Simulation summary

[HSE06] (C_O + H) near the a-SiO₂/a-InGaZnO₄ interface (model 2), at a depth of 3.4 Å in amorphous InGaZnO₄ from interface 2 (remark: one site in one model; the glass itself may hold the carrier; the passivant doesn't stay bonded at the defect; includes a wider rearrangement of the stack; an unsure charge correction; this method missed its lab check): thermodynamic transition level ε(+7/-1) relative to the valence band maximum of amorphous InGaZnO₄ = 2.51 eV